crystal; space group; functional; shear modulus (VRH average) [GPa]; E_Hill [GPa]; C11 [GPa]; C12 [GPa]; C13 [GPa]; C33 [GPa]
Ba2Cd2As2O; I4/mmm; MACE-MPA-0 (machine-learned potential); 20.51; 53.53; 74.91; 50.91; 22.17; 75.14